First-principles data

Within RPBE on r2SCAN geometries, Ag on Zr's site in amorphous Zr41Si11N48 (mean over sites) (remark: not checked against measurements; a learned potential made the glass; some hops don't start from their lowest state; other atoms move most in some hops; sites were chosen for an easy hop of the host's atom) is found to have a barrier to hop into a neighbouring Zr vacancy of 0.19 eV.